Computed values

Formula  Symmetry  System  Method  Result  measured
P2Se3  P-3m1, #164  -  HSE12s  calculated direct gap Eg,dir 0.746 eV  -
Al3PAs2  I-4m2, #119  -0.8% biaxial strain in the (110) plane  hybrid DFT (HSE06)  calculated direct gap Eg,dir 2.484 eV; E(ε) − E(0) 1.162 meV per atom; average in-plane normal stress (+ tensile, − compressive) -1.036 GPa  -
GeSi4  I-4m2, #119  at 1 GPa  GW (G0W0@r²SCAN)  calculated direct gap Eg,dir 1.130 eV  -
ZnCdMg2Te4  P-4m2, #115  -  DD-RSH-CAM+SOC  calculated direct gap Eg,dir 2.545 eV  -
CdPb4STe4  R-3m, #166  +0.8% biaxial strain in the (0001) plane  GW (G0W0@r²SCAN)  calculated direct gap Eg,dir 1.018 eV  -
ScAg2CsP2O8  P-3m1, #164  -  hybrid DFT (HSE06)  calculated direct gap Eg,dir 4.192 eV  -
Be2LiNaSb2  P-3m1, #164  -  r²SCAN+rVV10  calculated direct gap Eg,dir 1.852 eV  -
BaSiF6  Fm-3m, #225  -  mTASK  calculated direct gap Eg,dir 11.52 eV  -
LaSF  P-6m2, #187  -  PBEsol+D3(BJ)  calculated direct gap Eg,dir 1.359 eV  LaSF (tetragonal, PbFCl type, P4/nmm): optical gap = 3.0 eV (diffuse reflectance)
Cd4MgS3Te2  R3m, #160  on the lattice of MgZn4S3Te2  HSEsol  calculated direct gap Eg,dir 1.080 eV  -
Al3Ga3P4As2  P3m1  -  DFT (PBEsol)  calculated direct gap Eg,dir 1.301 eV  -
LaLiSe2  P-3m1, #164  -  hybrid DFT (HSE06)  calculated direct gap Eg,dir 2.837 eV  -